Q: What does r2SCAN give for In on Hf's site in HfO2 (space group Pca21) (net spin 0 μB at charge -1 and 1 μB at charge -2) (remark: one charge is never the lowest (negative U); one charge would lose its carrier to a band; from an extrapolated curve; such barriers missed their lab check, and real ones can be far lower)?
A: The classical thermal barrier for electron capture from the 1D configuration-coordinate model, starting charge state -1 is 0.29 eV and the Marcus barrier for electron capture in charge state -1 is 0.31 eV.

Q: What does DD-r²SCAN + one-dimensional multiphonon theory with HSE06 coupling give for the carbon-hydrogen pair (C$_\text{Si}$–H$_\text{i}$) in α-quartz silicon(IV) oxide (total spin moment of 1 μB in the 0 charge state and 0 μB in the -1 charge state, with a metastable structure in the -1 charge state) (remark: it has rearranged away from the named sites; one charge is never the lowest (negative U); such values missed their lab check badly, and real capture can be far faster)?
A: The electron capture cross-section σ$_n$ at 300 K via direct multiphonon emission, defect charge q = 0 before capture is 4.2e-14 cm².